Simulation summary

Calculations on Fe$_4$Rh$_3$Ir$_9$ [P-42m] with r2SCAN yield a largest local moment of 3.23 μB, a μ$_{0M}$ of 0.00 T, an absolute value of the spin polarization at E$_F$ of 0.00 % and an E(lowest non-FM order) − E(FM) of -31 meV per magnetic atom.
With r2SCAN+U, we obtain for Li$_6$Mn$_2$O$_5$F$_3$ [C2/m] an incompressibility of 107 GPa.
Calculations on TiMo$_2$Ga [Fm-3m] with r2SCAN yield a density of 8.35 g cm⁻³, an E$_{coh}$ of 4.62 eV atom⁻¹ and a DOS(E$_F$) of 1.164 per eV per atom.
With r2SCAN, we obtain for Sc$_2$NbO$_5$ [Pbcn] a mean atomic volume of 13.0 Å³/atom.
Calculations on Li3Nb2O6 [R32] with r2SCAN yield an incompressibility of 156 GPa.
Calculations on TaB$_6$ [P3m1] (no spin) with r2SCAN yield a computed bandgap of 0.00 eV.
Calculations on Mn$_5$Al$_8$ [I-43m] with r2SCAN yield a largest local moment of 3.21 μB, a μ$_{0M}$ of 0.00 T, an absolute value of the spin polarization at E$_F$ of 0.00 % and an E(lowest non-FM order) − E(FM) of -56 meV per magnetic atom.
Calculations on MnSnS2 [P-3m1] with r2SCAN+rVV10 yield a density of 4.76 g cm⁻³, an E$_{hull}$ (compound itself excluded from the hull) of 158 meV per atom, an E$_{coh}$ of 3.93 eV atom⁻¹ and a DOS(E$_F$) of 0.01 per eV per atom.
With r2SCAN, we obtain for TiCoRhIn [F-43m] a largest local moment of 1.55 μB, a μ$_{0M}$ of 0.00 T, an absolute value of the spin polarization at E$_F$ of 0.00 % and an E(lowest non-FM order) − E(FM) of -52 meV per magnetic atom.
With r2SCAN+U, we obtain for NbVSiO5 [C2/c] an energy by which the lowest altermagnetic ordering is favored over its best non-AM competitor of -9.8 meV per magnetic atom.
With r2SCAN, we obtain for TlTe$_2$ [R-3m] an incompressibility of 20 GPa.
With r2SCAN, we obtain for V$_2$Be$_{17}$ [R-3m] a largest local moment of 1.26 μB, a μ$_{0M}$ of 0.00 T, an absolute value of the spin polarization at E$_F$ of 0.00 % and an E(lowest non-FM order) − E(FM) of -78 meV per magnetic atom.
With r2SCAN+rVV10, we obtain for AgInZrTe$_4$ [Pm] (no spin) a computed bandgap of 0.00 eV.
Calculations on NiFe$_2$SiO$_6$ [P-1] with r2SCAN+U yield a largest local moment of 3.91 μB and an E(lowest non-FM order) − E(FM) of -131 meV per magnetic atom.
With r2SCAN, we obtain for Gd$_4$O$_5$ [Pbca] a mean atomic volume of 17.8 Å³/atom.
Calculations on Sr$_2$MnS$_3$ [Pnma] with r2SCAN yield a density of 3.75 g cm⁻³ and an E$_{coh}$ of 4.61 eV atom⁻¹.
Calculations on Si$_2$Te$_3$ [C2/c] with r2SCAN yield a density of 4.11 g cm⁻³, an E$_{hull}$ (compound itself excluded from the hull) of 9 meV per atom and an E$_{coh}$ of 3.34 eV atom⁻¹. As measured, Si2Te3 (hexagonal, P-31c) has a density of 4.53 g/cm³ (X-ray).
With r2SCAN+U, we obtain for V3BO6 [Pnma] a mean atomic volume of 9.7 Å³/atom.
Calculations on Si$_2$S$_5$ [P1] with r2SCAN+rVV10 yield a density of 2.11 g cm⁻³, an E$_{hull}$ (compound itself excluded from the hull) of 9 meV per atom and an E$_{coh}$ of 4.21 eV atom⁻¹.
With r2SCAN+rVV10, we obtain for Na$_4$CdO$_3$ [P-1] a heat of formation of -1.36 eV atom⁻¹.
Calculations on AlTiTaN$_4$ [I2$_1$2$_1$2$_1$] with r2SCAN yield a mean atomic volume of 10.9 Å³/atom.
With r2SCAN, we obtain for TiTa3N6 [C2/m] a density of 9.22 g cm⁻³, an E$_{hull}$ (compound itself excluded from the hull) of 43 meV per atom, an E$_{coh}$ of 7.09 eV atom⁻¹ and a DOS(E$_F$) of 0.09 per eV per atom.
Calculations on LuFeGe$_2$(150) [Cmcm] (no spin) with PBEsol yield a workfunction of 4.32 eV.
With r2SCAN, we obtain for Ta4Nb2Fe7H3 [R32] a largest local moment of 2.73 μB, a μ$_{0M}$ of 0.00 T, an absolute value of the spin polarization at E$_F$ of 0.00 % and an E(lowest non-FM order) − E(FM) of -22 meV per magnetic atom.